Calculated properties

zinc-doped tetragonal Hf0.5Zr0.5O2 (space group P42/nmc) with Zn on 3.12% of its cation sites and compensating vacancies on 1.56% of its O sites, fully relaxed, single Zr16Hf15ZnO63 SQS by r2SCAN+rVV10 => volume per cation site 33.29 Å³
tetragonal ZrO2 in P42/nmc with Y at 6.25% and Ce at 3.12% of the cation sites and O vacancies at 1.56% of the O sites for charge neutrality, fully relaxed, single Zr29Y2CeO63 SQS by r2SCAN+rVV10 => volume per cation site 33.91 Å³
iron-doped tetragonal Hf0.5Zr0.5O2 (space group P42/nmc) with Fe on 6.25% of its cation sites and compensating vacancies on 1.56% of its O sites, fully relaxed, single Hf15Zr15Fe2O63 SQS by r2SCAN+rVV10 => volume per cation site 33.23 Å³, net spin moment of the cell (from a start with parallel spins) 10 μB
gadolinium- and germanium-doped Pca2_1 HfO2 with the two dopants on 12.5% and 6.25% of the cation sites respectively and 3.12% of the O sites vacant for charge compensation, σ = 0, Hf26Gd4Ge2O62 SQS (one configuration), lowest path found for P reversal of 32 f.u., no constraint on the path by r2SCAN+rVV10 (remark: 4f levels left out) => volume per cation site (at the transition state) 33.79 Å³, computed band gap (at the transition state) 3.7 eV
Y-doped wurtzite Al0.67Sc0.33N with Y on 8.33% of cation sites, film orientation (0001), -3% biaxial strain, Al28Sc16Y4N48 simulation cell, one quasi-random structure by r2SCAN+rVV10 => volume per cation site 23.47 Å³, c/a ratio 1.613, mean internal parameter u 0.3839, mean in-plane stress (positive if tensile) -8.5 GPa
P42/nmc tetragonal modification of Hf0.25Zr0.75O2, fully relaxed, single Zr24Hf8O64 SQS by r2SCAN+rVV10 => volume per cation site 33.42 Å³
polar orthorhombic (Pca21) Hf0.5Zr0.5O2 with Sc on 6.25% of the cation sites, compensating vacancies on 1.56% of the O sites and uncompensated vacancies on 3.12% of the O sites, stress-free, one quasi-random Hf15Zr15Sc2O61 cell by r2SCAN+rVV10 => volume per cation site 33.38 Å³, mean polar displacement of the anions from their fluorite sites 0.277 Å
polar Pca2₁ phase of HfO2 with 6.25 cat.% Si, biaxially strained (-2%) (111) film, single Hf30Si2O64 SQS, coherent polarization reversal by exchange of the polar and nonpolar spacer layers by r2SCAN+rVV10 (remark: another path to the same state is lower) => volume per cation site (at the transition state) 33.48 Å³, computed band gap (at the transition state) 5.4 eV
monoclinic HfO2 (P21/c) alloyed with Y and Nb at 6.25% and 6.25% of the metal sites, respectively, lattice-matched to the polar phase's (001) plane under +2% biaxial strain, own minimum-energy orientation, cation disorder from a single Hf28Y2Nb2O64 SQS by r2SCAN+rVV10 => volume per cation site 34.65 Å³, mean in-plane stress (positive if tensile) -0.1 GPa
planar-constrained layered hexagonal phase of Al0.67Sc0.33N with 2.08% of the cations replaced by Be and 2.08% of the anions by O, fully relaxed, single Al31Sc16BeN47O SQS by r2SCAN+rVV10 => volume per cation site 21.75 Å³, c/a ratio 1.252
yttrium- and titanium-doped Pca2_1 Hf0.5Zr0.5O2 with the two dopants on 12.5% and 6.25% of the cation sites respectively and 3.12% of the O sites vacant for charge compensation, σ = 0, Hf13Zr13Y4Ti2O62 SQS (one configuration), lowest path found for P reversal of 32 f.u., no constraint on the path by r2SCAN+rVV10 => volume per cation site (at the transition state) 34.05 Å³, computed band gap (at the transition state) 3.5 eV
polar Pca2₁ phase of ZrO2 with 6.25 cat.% Ce, film orientation (111), -1% biaxial strain, Zr30Ce2O64 simulation cell, one quasi-random structure by r2SCAN+rVV10 => volume per cation site 34.02 Å³, mean polar displacement of the anions from their fluorite sites 0.284 Å, mean in-plane stress (positive if tensile) -3.5 GPa
HfO2:(La,Ta) in the polar Pca2₁ phase, on 6.25% and 6.25% of cation sites respectively, stress-free, single Hf28La2Ta2O64 special quasirandom structure, collective polarization reversal through the nonpolar tetragonal intermediate by r2SCAN+rVV10 => volume per cation site (at the transition state) 33.89 Å³, computed band gap (at the transition state) 4.4 eV
polar o-ZrO2 (Pca2_1) with a cation sublattice that is 6.25% Mo and 3.12% vacant, the vacancies compensating the Mo, zero stress, single Zr29Mo2O64 SQS, homogeneous polarization switching via Pbcm, O ions crossing the cation planes by r2SCAN+rVV10 => volume per cation site (at the transition state) 32.96 Å³, computed band gap (at the transition state) 2.1 eV
HfO2 (polar orthorhombic Pca2₁) doped with Er on 6.25% of the cation sublattice and charge-balanced by vacancies on 1.56% of O sites, film orientation (001), 0% biaxial strain, Hf30Er2O63 simulation cell, one quasi-random structure by r2SCAN+rVV10 => volume per cation site 33.45 Å³, mean polar displacement of the anions from their fluorite sites 0.273 Å, mean in-plane stress (positive if tensile) 0.0 GPa
wurtzite-structure Al0.75Sc0.25N containing 4.17 at.% magnesium and 4.17 at.% zirconium relative to total cations, fully relaxed, single Al32Sc12Zr2Mg2N48 SQS by r2SCAN+rVV10 => volume per cation site 22.98 Å³, c/a ratio 1.537, mean internal parameter u 0.3937
wurtzite GaN with Sc on 41.7% of the cation sites, (0001) film at -3% biaxial strain, one quasi-random Ga28Sc20N48 cell, lowest unconstrained path found for polarization reversal in 48 formula units by r2SCAN+rVV10 => volume per cation site (at the transition state) 24.97 Å³, c/a ratio (at the transition state) 1.707, computed band gap (at the transition state) 2.9 eV
Y-doped zinc-blende AlN (8.33% of cations replaced), fully relaxed, single Al44Y4N48 SQS by r2SCAN+rVV10 => volume per cation site 21.85 Å³
polar orthorhombic (Pca21) ZrO2 with Er on 6.25% of the cation sites and compensating vacancies on 1.56% of the O sites, stress-free, one quasi-random Zr30Er2O63 cell, uniform polarization reversal with oxygen crossing the cation planes, through Pbcm by r2SCAN+rVV10 (remark: 4f levels left out) => volume per cation site (at the transition state) 33.41 Å³, computed band gap (at the transition state) 3.5 eV
zinc blende AlN co-doped with 12.5% Be and 12.5% Si on the cation sites, fully relaxed, single Al36Be6Si6N48 SQS by r2SCAN+rVV10 => volume per cation site 19.81 Å³
wurtzite GaN with Ca on 4.17% of the cation sites and Hf on 4.17% of the cation sites, stress-free, one quasi-random Ga44Ca2Hf2N48 cell, lowest unconstrained path found for polarization reversal in 48 formula units by r2SCAN+rVV10 => volume per cation site (at the transition state) 23.88 Å³, c/a ratio (at the transition state) 1.632, computed band gap (at the transition state) 2.0 eV
AlN:B (layered hexagonal, planarity enforced, 25% of cation sites, adjacent (0001) planes filled sequentially), unstrained Al36B12N48 supercell by r2SCAN+rVV10 => volume per cation site 18.84 Å³, c/a ratio 1.246
wurtzite AlN with Mg on 16.7% of the cation sites and Ta on 8.33% of the cation sites, (0001) film at +3% biaxial strain, one quasi-random Al36Mg8Ta4N48 cell, uniform polarization reversal through the layered hexagonal structure by r2SCAN+rVV10 => volume per cation site (at the transition state) 19.94 Å³, c/a ratio (at the transition state) 1.311, computed band gap (at the transition state) 0.9 eV
cubic (B1) Al0.75Sc0.25N with 6.25% Zn on the cation sublattice and 2.08% compensating vacancies on the N sublattice, fully relaxed, single Al33Sc12Zn3N47 SQS by r2SCAN+rVV10 => volume per cation site 18.37 Å³